Computed values

| Crystal | Space group | Theory | Calculated direct QP gap (G₀W₀+SOC) [eV] | Calculated E_g,dir − E_g (G0W0+SOC) [eV] |
|---|---|---|---|---|
| Mg6COF6 | Fm-3m | G0W0 from r2SCAN | 4.09 | 0.00 |
| HgAsO3 | P-31m | G0W0 from r2SCAN (with r2SCAN's spin-orbit coupling added) | 3.60 | 0.24 |
| Na3As | P63/mmc | G0W0 from r2SCAN (with r2SCAN's spin-orbit coupling added) | 1.15 | 0.00 |
| Ba5H2O2I4 | Cmcm | G0W0 from r2SCAN (with r2SCAN's spin-orbit coupling added) | 5.54 | 0.00 |